DFT (PBEsol) gives the barium aluminum zirconium oxide BaAl₂ZrO₆ in R32 a ΔEf of -3.03 eV per atom.
DFT (PBEsol) gives CrNb₂CN₂ in I4/mmm a ΔEf of -0.75 eV per atom.
DFT (r2SCAN) gives the aluminum iron silicide AlFe₂Si in Fm-3m a ΔEf of -0.22 eV per atom.
DFT (r2SCAN) predicts that intermetallic Y₂ScMo₉ in R-3m has a ΔEf of 0.22 eV per atom.